compound, case, method, remark, energy relative to AbCaB CaBcA stacking [meV per unit cell], interlayer spacing d (between the facing atomic planes) [angstrom]
parallel bilayer of Sb2Te3 midway between AbCaB CaBcA and AbCaB AbCaB stacking, "registry given bottom first, anions in caps", r²SCAN+rVV10, not checked against measurements, 39.02, 3.263